{"compound": "CuIn2PS2", "space_group": "I-4m2", "method": "PET-OMat-S (machine-learned potential)", "G_VRH [GPa]": 26.64, "Young's modulus E in the Hill approximation [GPa]": 69.94, "single-crystal elastic constant C11 [GPa]": 110.1, "single-crystal elastic constant C12 [GPa]": 31.07, "single-crystal elastic constant C13 [GPa]": 50.77, "single-crystal elastic constant C33 [GPa]": 76.63}
{"compound": "CuAlSnTe4", "space_group": "I-4", "method": "DFT (PBEsol)", "G_VRH [GPa]": 18.10, "Young's modulus E in the Hill approximation [GPa]": 45.46, "single-crystal elastic constant C11 [GPa]": 46.62, "single-crystal elastic constant C12 [GPa]": 23.26, "single-crystal elastic constant C13 [GPa]": 22.98, "single-crystal elastic constant C33 [GPa]": 47.95}
{"compound": "TiPt6Pd", "space_group": "P4/mmm", "method": "MACE-MPA-0 (machine-learned potential)", "G_VRH [GPa]": 82.13, "Young's modulus E in the Hill approximation [GPa]": 221.0, "single-crystal elastic constant C11 [GPa]": 350.8, "single-crystal elastic constant C12 [GPa]": 150.5, "single-crystal elastic constant C13 [GPa]": 206.7, "single-crystal elastic constant C33 [GPa]": 316.4}
{"compound": "ScSn2TaO6", "space_group": "Amm2", "method": "PET-OMAD-S (machine-learned potential)", "G_VRH [GPa]": 48.10, "Young's modulus E in the Hill approximation [GPa]": 126.3, "VRH Poisson's ratio": 0.313, "longitudinal wave velocity of the polycrystalline aggregate [km s⁻¹]": 5.084, "polycrystalline transverse sound velocity [km s⁻¹]": 2.651, "Debye temperature from elastic constants [K]": 370.2}
{"compound": "GaAl4N5", "space_group": "I4/m", "method": "PET-OMat-S+D3(BJ) (machine-learned potential)", "G_VRH [GPa]": 190.9, "Young's modulus E in the Hill approximation [GPa]": 457.8, "single-crystal elastic constant C11 [GPa]": 464.6, "single-crystal elastic constant C12 [GPa]": 122.7, "single-crystal elastic constant C13 [GPa]": 171.2, "single-crystal elastic constant C33 [GPa]": 419.7}
{"compound": "TiTa2Mo", "space_group": "P4/mmm", "method": "PET-MAD-S 1.6 (machine-learned potential)", "G_VRH [GPa]": 57.37, "Young's modulus E in the Hill approximation [GPa]": 151.9, "single-crystal elastic constant C11 [GPa]": 225.2, "single-crystal elastic constant C12 [GPa]": 100.9, "single-crystal elastic constant C13 [GPa]": 116.2, "single-crystal elastic constant C33 [GPa]": 178.5}
{"compound": "Tl3In2Cl2Br3", "space_group": "Cm", "method": "PET-MAD-S 1.6 (machine-learned potential)", "G_VRH [GPa]": 5.21, "Young's modulus E in the Hill approximation [GPa]": 14.35, "maximum zone-centre vibrational frequency of the computational cell [cm-1]": 125.6, "VRH Poisson's ratio": 0.377, "longitudinal wave velocity of the polycrystalline aggregate [km s⁻¹]": 2.196, "polycrystalline transverse sound velocity [km s⁻¹]": 0.977}
{"compound": "MoIr5Al4", "space_group": "P4/mmm", "method": "PET-OMAD-S (machine-learned potential)", "G_VRH [GPa]": 122.6, "Young's modulus E in the Hill approximation [GPa]": 315.4, "single-crystal elastic constant C11 [GPa]": 436.4, "single-crystal elastic constant C12 [GPa]": 127.0, "single-crystal elastic constant C13 [GPa]": 199.6, "single-crystal elastic constant C33 [GPa]": 296.9}
{"compound": "MgY2HfO6", "space_group": "R3", "method": "DFT (PBEsol)", "G_VRH [GPa]": 69.57, "Young's modulus E in the Hill approximation [GPa]": 178.3, "single-crystal elastic constant C11 [GPa]": 274.6, "single-crystal elastic constant C12 [GPa]": 131.8, "single-crystal elastic constant C13 [GPa]": 75.40, "single-crystal elastic constant C33 [GPa]": 168.6}
{"compound": "Pb6SeTe5", "space_group": "C2/m", "method": "DFT (PBEsol)", "G_VRH [GPa]": 27.21, "Young's modulus E in the Hill approximation [GPa]": 68.12, "VRH Poisson's ratio": 0.252, "longitudinal wave velocity of the polycrystalline aggregate [km s⁻¹]": 3.139, "polycrystalline transverse sound velocity [km s⁻¹]": 1.808}
{"compound": "ordered SrSb2.5As0.5", "space_group": "Cm", "method": "DFT (PBEsol)", "G_VRH [GPa]": 16.07, "Young's modulus E in the Hill approximation [GPa]": 42.02, "maximum zone-centre vibrational frequency of the computational cell [cm-1]": 194.0, "mixing energy relative to SrSb3 and SrAs3 in the C2/m structure [meV/atom]": 10.65, "VRH Poisson's ratio": 0.307, "longitudinal wave velocity of the polycrystalline aggregate [km s⁻¹]": 3.175}
{"compound": "Ba2Zn2SiIn", "space_group": "P-6m2", "method": "MACE-MPA-0 (machine-learned potential)", "G_VRH [GPa]": 16.47, "Young's modulus E in the Hill approximation [GPa]": 42.39, "single-crystal elastic constant C11 [GPa]": 59.27, "single-crystal elastic constant C12 [GPa]": 29.84, "single-crystal elastic constant C13 [GPa]": 19.04, "single-crystal elastic constant C33 [GPa]": 48.50}
{"compound": "Ca5Mg3Si4", "space_group": "P-43m", "method": "DFT (PBEsol)", "G_VRH [GPa]": 27.05, "Young's modulus E in the Hill approximation [GPa]": 67.18, "maximum zone-centre vibrational frequency of the computational cell [cm-1]": 287.2, "mixing energy relative to Mg2Si and Ca2Si in the Fm-3m structure [meV/atom]": -14.72, "VRH Poisson's ratio": 0.242, "longitudinal wave velocity of the polycrystalline aggregate [km s⁻¹]": 6.241}
{"compound": "Ca2Pd3Si", "space_group": "R-3m", "method": "PET-OMat-S (machine-learned potential)", "G_VRH [GPa]": 33.88, "Young's modulus E in the Hill approximation [GPa]": 90.33, "single-crystal elastic constant C11 [GPa]": 149.8, "single-crystal elastic constant C12 [GPa]": 55.79, "single-crystal elastic constant C13 [GPa]": 58.45, "single-crystal elastic constant C33 [GPa]": 167.6}
{"compound": "TiSi4C5", "space_group": "Imm2", "method": "DFT (PBEsol)", "G_VRH [GPa]": 118.7, "Young's modulus E in the Hill approximation [GPa]": 299.1, "VRH Poisson's ratio": 0.260, "longitudinal wave velocity of the polycrystalline aggregate [km s⁻¹]": 10.41, "polycrystalline transverse sound velocity [km s⁻¹]": 5.928}
{"compound": "Ba2MgTe2F2", "space_group": "P-4m2", "method": "DFT (PBEsol)", "G_VRH [GPa]": 20.95, "Young's modulus E in the Hill approximation [GPa]": 53.90, "single-crystal elastic constant C11 [GPa]": 80.34, "single-crystal elastic constant C12 [GPa]": 20.70, "single-crystal elastic constant C13 [GPa]": 32.52}